Calculated properties

H(i)^{0} in MoN (P63/mmc, hexagonal) (Mo-rich limit, 32-atom supercell) was studied in PBE, where its E_form equals 1.76 eV.
V(Al)^{0} in Ga2AlN3 (Imm2, orthorhombic) (30-atom supercell, referenced to the pure elements) was studied in optB86b-vdW (remark: doubtful: it includes the strain energy of another functional's geometry), where its E_form equals 9.40 eV.
Within PBE, V(F)^{0} (next to 3 Ba and 1 Sr) in BaSrF4 (Pmn21, orthorhombic) (24-atom supercell, referenced to the pure elements) is found to have an E_form of 6.39 eV.
In(K)^{0} in KInS2 (R-3m, rhombohedral) (28-atom supercell, referenced to the pure elements) was studied in PBE, where its E_form equals 1.71 eV.
Within PBEsol, Sn(Ge)^{0} in Sn2CGe (R3m, rhombohedral) (28-atom supercell, referenced to the pure elements) is found to have an E_form of 0.66 eV.
Ti(i)^{0} in Ti4ZnSnN2 (P-6m2, hexagonal) (32-atom supercell, referenced to the pure elements) was studied in rev-vdW-DF2 (remark: doubtful: it includes the strain energy of another functional's geometry), where its E_form equals 1.86 eV.
Within PBEsol, V(Sn)^{0} (site 3 of 6) in Sn3Si2 (Cm, monoclinic) (Si-rich limit, 30-atom supercell) is found to have an E_form of 1.84 eV.
Within PBEsol, V(Pt)^{0} in pyrite PtP2 (Pt-rich limit, 24-atom supercell) is found to have an E_form of 6.25 eV.
Within PBE, V(O)^{0} (next to 1 Si) in Zr2GeSiO8 (I-4, tetragonal) (24-atom supercell, referenced to the pure elements) (remark: doubtful: it includes the strain energy of another functional's geometry) is found to have an E_form of 5.41 eV.
P(i)^{0} in Ga4AsPSb2 (Pm, monoclinic) (32-atom supercell, referenced to the pure elements) was studied in LDA (remark: doubtful: it includes the strain energy of another functional's geometry), where its E_form equals 1.74 eV.
Ti(i)^{0} in Ba2TiNbO6 (P4/mmm, tetragonal) (30-atom supercell, referenced to the pure elements) was studied in PBE (remark: doubtful), where its E_form equals 4.87 eV.
A neutral Cd interstitial in CdZnSSe (P3m1) (under +1% of biaxial strain in the (0001) plane (on the ordered crystal's own axes), 36-atom cell, from the pure elements) was studied in PBE, where its E_form equals 2.27 eV.
Within PBE, V(O)^{0} in spinel MgCo2O4 (28-atom supercell, referenced to the pure elements) is found to have an E_form of 3.60 eV.
Within r²SCAN, a neutral O vacancy in CdO (Fm-3m) (32-atom cell, O-rich) is found to have an E_form of 3.31 eV.
Within PBE, V(Co)^{0} in RhCoAl2 (P4/mmm, tetragonal) (32-atom supercell, referenced to the pure elements) is found to have an E_form of 1.07 eV.
V(Re)^{0} in Re3MoO12 (Im-3m, cubic) (32-atom supercell, referenced to the pure elements) was studied in PBEsol (remark: doubtful: it includes the strain energy of another functional's geometry), where its E_form equals 14.16 eV.
V(Mg)^{0} in LiNbO3-type MgSiO3 (40-atom supercell, referenced to the pure elements) was studied in r2SCAN+D3(BJ)-ATM, where its E_form equals 9.09 eV.
V(Mg)^{0} in cubic perovskite KMgF3 (40-atom supercell, referenced to the pure elements) was studied in PBEsol, where its E_form equals 12.93 eV.
V(Sc)^{0} in Sc2InN3 (P-3m1, trigonal) (+3% equibiaxial strain in (0001) ∥ cubic {111}, supercell size: 24 atoms, pure elemental reservoirs) was studied in r²SCAN, where its E_form equals 10.01 eV.
Within optB86b-vdW, V(Si)^{0} (site 3 of 3) in GeSi3C3Sn (P3m1, trigonal) (32-atom supercell, referenced to the pure elements) (remark: doubtful: it includes the strain energy of another functional's geometry) is found to have an E_form of 3.77 eV.
Within LDA, V(S)^{0} (site 3 of 3) in Cd6S3SeTe2 (P3m1, trigonal) (36-atom supercell, referenced to the pure elements) (remark: doubtful) is found to have an E_form of 3.01 eV.
Within r2SCAN+rVV10, Sb(Ag)^{0} (3-fold site) in Ag5HgSbO6 (P-31c, trigonal) (26-atom supercell, referenced to the pure elements) (remark: doubtful: it includes the strain energy of another functional's geometry) is found to have an E_form of -0.11 eV.
A neutral N vacancy (site 6 of 6) in GaAl5N6 (Cm) (36-atom cell, from the pure elements) was studied in PBEsol (remark: doubtful: it includes the strain energy of another functional's geometry), where its E_form equals 5.96 eV.
Nb(W)^{0} in TaNbW2 (P2/m, monoclinic) (32-atom supercell, referenced to the pure elements) was studied in r²SCAN, where its E_form equals 0.14 eV.
Within r2SCAN+rVV10, a neutral Te interstitial in HfTe2 (P-3m1) (27-atom cell, Hf-rich) (remark: doubtful: it includes the strain energy of another functional's geometry) is found to have an E_form of 5.45 eV.
V(Te)^{0} (next to 3 Ge and 3 Sb) in Ge2SbAsTe5 (P3m1, trigonal) (36-atom supercell, referenced to the pure elements) was studied in rev-vdW-DF2, where its E_form equals 1.85 eV.
Li(Mg)^{0} (site 7 of 7) in LiMg14Sn (Amm2, orthorhombic) (32-atom supercell, referenced to the pure elements) was studied in PBEsol, where its E_form equals -0.21 eV.
Within LAK, a neutral Si interstitial in SiP2 (Pbam) (48-atom cell, P-rich) (remark: doubtful: it includes the strain energy of another functional's geometry) is found to have an E_form of 4.17 eV.
Li(i)^{0} in 1T-TiSe2 (P-3m1, trigonal) (Se-rich limit, 27-atom supercell) was studied in vdW-DF-cx, where its E_form equals -1.63 eV.
Within SCC-DFTB+LJ (tight binding), V(C)^{0} (site 1 of 2) in graphite (C) (P63/mmc, hexagonal) (48-atom supercell, referenced to the pure elements) (remark: doubtful: it includes the strain energy of another functional's geometry) is found to have an E_form of 8.33 eV.
Within MACE-MPA-0+D3(BJ) (machine-learned potential), Ge(Sn)^{0} in Sn3Ge3N8 (R-3m, rhombohedral) (28-atom supercell, referenced to the pure elements) is found to have an E_form of -0.28 eV.
V(V)^{0} in ZrVSi (P4/nmm, tetragonal) (24-atom supercell, referenced to the pure elements) was studied in LDA (remark: doubtful: it includes the strain energy of another functional's geometry), where its E_form equals 3.20 eV.